{"compound": "monoclinic HfO₂(1̄11) hydroxylated to 2.3 OH/nm² at terminal sites and 2.3 OH/nm² at bridging sites", "system": "reaction BuSH → SBu* + H* (by S-H scission; BuSH = butanethiol), surface cell area 1.31 nm², p = 10 Pa", "method": "transition-state theory on rev-vdW-DF2//r2SCAN+rVV10", "remark": "this method missed its lab check on sticking probabilities; with estimated vibrations", "base-10 logarithm of the unimolecular rate constant from the adsorbed state in s⁻¹ at 250 °C": 12.2}
{"compound": "clean tungsten (110) surface", "system": "reaction AlCl3 → AlCl3* (between the inhibitors) at a full inhibitor layer of butanethiol (bound by BuSH → C4H9S* + ½ H2; 6.1 per nm²), less one molecule per cell,, simulation cell cross-section 1.48 nm²", "method": "optB88-vdW//r2SCAN+rVV10", "remark": "not checked against measurements; the inhibitors move aside, over an unknown barrier; the reference layer relaxed to a lower form; the top may be a constrained point on the way into the layer", "TS energy relative to separated reactants [eV]": 0.24, "activation barrier from the adsorbed state [eV]": 0.81}
{"compound": "bare (100) face of TiN", "system": "reaction [CH3O3S]* + Ru(tmm)(CO)3 → [CH3O3S]Ru(tmm)(CO)2* + CO (Ru(tmm)(CO)3 = tricarbonyl(trimethylenemethane)ruthenium) at a full inhibitor layer of methanesulfonic acid (bound by MeSO3H → CH3SO3* + ½ H2; 5.6 per nm²), simulation cell cross-section 1.78 nm²", "method": "rev-vdW-DF2//r2SCAN+rVV10", "remark": "not checked against measurements", "TS energy relative to separated reactants [eV]": 1.55, "ΔE, separated reactants → adsorbed products [eV]": 1.27, "net reaction energy with reactants and products at infinite separation [eV]": 1.41}
{"compound": "a-SiO₂ (4.1 OH/nm²)", "system": "reaction O-[C3H9Si]* + Si(NCO)4 → O-Si(NCO)3* + [C3H9Si]NCO at a full inhibitor layer of (dimethylamino)trimethylsilane (bound by SiMe3(NMe2) + H* → SiC3H9* + C2H7N; 2.8 per nm²), simulation cell cross-section 1.45 nm²", "method": "ωB97M-V//r2SCAN+rVV10", "remark": "not checked against measurements; an unconfirmed saddle; one patch of a glass that a learned potential made; the slab has a lower form", "TS energy relative to separated reactants [eV]": 1.60, "activation barrier from the adsorbed state [eV]": 2.47}